compound	symmetry	system	method	remark	result
4H-SiC	-	C self-interstitial (C_{i}), in its lowest form at each charge	DD-r²SCAN	not checked against measurements	relaxation volume in charge state +2 with the Fermi level at the valence band maximum 11.1 Å3; relaxation volume ΔV_rel of the +2 charge state, Fermi energy at the conduction band edge 12.0 Å3; dE_f/dε_∥ ((001) biaxial strain, tension positive, charge state +2, EF = E_VBM) -381 meV/%; strain derivative of the defect formation energy for uniaxial stress along [100] (tensile strain positive), charge state +2, EF at the VBM, minimum over defect orientations -176 meV/%; max. dE_f/dε over orientations (uniaxial stress ∥ [100], tensile ε > 0, q = +2, EF = E_VBM) -104 meV/%
low-density a-InGaZnO4 (ρ = 5.24 g/cm³)	-	O atom (neighbours Zn at 1.91 Å (which has 3 O), In at 2.06 Å (4 O), In at 2.29 Å (6 O); 1.98 Å from the defect) with the most spin in its sphere at an O vacancy holding one H (charge 0; as H on metal; the missing O was bonded to 1 In and 2 Zn; nearest metals Zn at 1.8 Å, In at 1.9 Å, Zn at 2.1 Å, Zn at 2.5 Å and Zn at 3.2 Å)	HSE06 on r²SCAN geometries	a learned potential made the glass; this form is never the stable one in HSE06	atomic s spin population ρs in the PAW sphere 0.009 electrons; p component of the local spin magnetization in the PAW sphere 0.129 electrons
gaseous GeBr3I	-	name: tribromoiodogermane	ωB97M-V//ωB97X-D3(BJ)	-	VIE 10.01 eV
diamond cubic Si	Fd-3m	As on Si's site next to interstitial C, charge +1, C1 symmetry, local vibrational mode: the 2nd highest of 2, mainly a stretch of Si-C	DFT-r2SCAN	-	harmonic isotope shift ν(¹³C) − ν(¹²C) for substitution of the defect C atom -26.7 1/cm; change in harmonic wavenumber when one silicon-28 atom 1.74 Å from the defect's carbon is replaced by silicon-30 -6.8 1/cm
dissociative electron attachment to gas-phase SO2H2 yielding H⁻ and HSO2	-	-	r²SCAN-D4//ωB97X-D3(BJ)	not checked against measurements	thermodynamic energy threshold E_thr at 0 K 2.09 eV
surface reaction CH3CO_ads → CH2CO_ads + H_ads on single-crystal Mo(110)	-	-	RPBE//rev-vdW-DF2	-	barrier height from the adsorbed reactant to the transition state 0.52 eV
amorphous Si3N4 with surface densities of 4.3 NH2 and 4.3 NH per nm²	-	reaction N-H* + HfCl4 → N-HfCl3* + HCl at a full inhibitor layer of trichloro(propyl)silane (bound by Si(nPr)Cl3 + H* → SiC3H7Cl2* + HCl; 2.6 per nm²), 1.16 nm² cell	r²SCAN+rVV10	an unconfirmed saddle; one patch of a glass that a learned potential made; the slab has a lower form	d(Hf–N) of the reacting pair at the TS 2.14 Å; reacting N-H distance at the transition state (shorter of two) 1.40 Å; longer active N-H distance in the transition state 4.22 Å; d(Hf–Cl) of the reacting pair at the TS 3.86 Å; d(H–Cl) of the reacting pair at the TS 1.50 Å
W	Im-3m	in shear on (123) along [11-1], other stresses relaxed	DFT-r2SCAN	-	minimum eigenvalue of the acoustic tensor at 21% shear strain 14.2 GPa
cristobalite-like GeSe2	I-42d	interstitial P, in the growth that favours it most, with chemical potentials relative to the elements of 0 eV for P	r²SCAN+rVV10 with HSE06 band edges	a lower state may be missing; not checked against measurements	defect formation energy at the valence band maximum (q = +1) 1.15 eV; defect formation energy at the valence band maximum (q = 0) 1.94 eV; defect formation energy at the valence band maximum (q = -1) 2.97 eV; E_form (EF at midgap) 1.78 eV
gaseous Mo(C6H6)(CO)⁺	-	doublet, cation of: (benzene)(carbonyl)molybdenum	ωB97X-D3(BJ)	-	zero-point vibrational energy (ZPVE) 3.026 eV
SiOCH, modeled as methylated amorphous SiO2 with 2.8 Si-CH3 and 1.4 OH per nm²	-	MoO2Br2 adsorbed, 1.45 nm² cell, gas at 10 Pa	transition-state theory on r²SCAN+rVV10	not checked against measurements; one patch of a glass that a learned potential made; the slab may have a lower form	log10 of the equilibrium fractional coverage by the intact molecule at 250 °C, ignoring reactions -7.6
Pb-doped monoclinic HfO2 (P21/c) with Pb on 9.38% of cation sites and charge-compensating vacancies on 4.69% of O sites	-	stress-free, one quasi-random Hf29Pb3O61 cell	DFT-PBEsol	not checked against measurements	smallest pseudocubic lattice constant 5.067 Å; intermediate pseudocubic lattice constant 5.221 Å; max(apc, bpc, cpc) 5.289 Å
Cr + Rh system (two neutral atoms in free space)	-	lowest electronic state found, spin-unrestricted	scalar-relativistic r²SCAN	-	⟨S**2⟩ at r = 2 Å 4.46
Al	Fm-3m	B step (close-packed, with a triangular microfacet) on the (111) surface, unreconstructed, one layer high, from the vicinal (775) surface with terraces 15.6 Å wide	r²SCAN+rVV10 on rescaled PBEsol geometries	rough, as it depends on the slab's thickness; such dipoles came out smaller than the few measured ones	step dipole moment per repeat unit (positive when it reduces the work function) -0.003 D
hydrogenated amorphous silicon carbonitride (SiCN:H) with 21% H (modelled as Si46N32C26H28)	-	reaction Si-N + NH3 → Si-NH2 + H-N of one molecule with one Si-N bond, at one 1.73 Å bond picked as typical, with the attacked Si bonded to 1 H, 2 N and 1 C, and the leaving N to 3 Si at angles of 123° and 126° to the bond	r²SCAN+rVV10	the glass is a bond-switching model; other bonds change too; this glass's gap and easiest reactions may be those of defects	zero-point energy correction to the pre-reaction complex energy (relative to the free gas and the empty glass) 0.19 eV
GaN(10-10)-supported Ru_2 cluster (bare support)	-	lowest flat-lying form	r²SCAN+rVV10	-	shortest Ru-Ru internuclear distance in the cluster 2.27 Å; minimum distance to surface N atoms 1.99 Å; Q_Bader of the cluster 0.31 e; net Hirshfeld spin moment of the cluster 2.2 Bohr magnetons; cluster–support adhesion energy, E_adh (gas-phase cluster fixed in the adsorbed geometry as reference, positive for binding) 5.34 eV
an O vacancy with added H near the interface of amorphous HfO2 on amorphous InGa3Zn2O8	-	0.2 Å into the amorphous HfO2 from interface 1	TASK	one site in one model; one charge is only metastable; the glass itself may hold the carrier; the passivant doesn't stay bonded at the defect; its depth differs with its charge; the same calculation in HSE06 missed its lab check	defect level (+3/+1) above EV of a-InGa3Zn2O8 2.95 eV
MgO(100) slab with 11.4 HBr per nm² adsorbed on its originally bare surface	-	removal of one surface atom as MgBr2(g), 1.41 nm² cell	r²SCAN+rVV10	not checked against measurements; a rebuilt layer, which a real surface needn't reach; an upper bound	removal energy of the most easily removed site found, with surface species providing any ligands 3.05 eV
aqueous cleavage of the P-O bond of PO(OH)2-OPO(OH)2 (a cluster model of phosphosilicate glass) by HF with H3O⁺	-	3 further explicit waters, etchant at 1 mol/L, its parts already together, associative path	r²SCAN-D4/SMD//B3LYP-D4	this method missed its lab check; in ωB97M-V/SMD it lies below a neighboring minimum, so is no barrier from that side	relative Gibbs energy of TS2 (hydrogen transfer, 25 °C, separated reactants as zero) 32.6 kJ mol⁻¹
HfSiO4	I41/amd	vacancy of Hf next to a vacancy of O, charge -2, atom: O with 2 Si at 1.65 to 1.76 Å and 1 Hf at 2.31 Å, 4.2 Å from the defect	HSE06 ΔSCF on r²SCAN geometries	such values missed their lab check	O 1s core-level shift relative to the perfect crystal 0.97 eV
w-AlN	-	Al-site P (P_{Al}), neutral	DFT-HSE06	-	P-N bond length (3 nearest N atoms) 1.77 Å; P–N bond-stretching stiffness for each of the 3 N atoms closest to P 10.8 eV/Å²; interatomic distance r(P–N) to the 4th closest N atom 2.79 Å; P–N stretching force constant for the 4th nearest N atom 1.1 eV/Å²
the gas-phase dissociation Al(C5Me5)Me2 → Al(C5Me5)Me + CH3	-	-	ωB97M-V//ωB97X-D3(BJ)	not checked against measurements	dissociation energy at 0 K 3.39 eV
MoBr4 + CH3 → MoBr3 + CH3Br (abstraction, gas phase)	-	-	ωB97X-D3(BJ)	-	Hirshfeld partial charge on the Mo atom of the first product 0.47 e; interatomic distance R(C-Br) of the newly created bond in the second product 1.93 Å; Mayer bond order of the second product's new carbon–bromine bond 1.00; Hirshfeld atomic charge of C in the second reaction product -0.10 e
surface reaction PO(ads) → O(ads) + P(ads) on Si-terminated NiSi2(111)	-	-	RPBE//rev-vdW-DF2	not checked against measurements	energy change of the surface reaction, each species adsorbed on its own 0.01 eV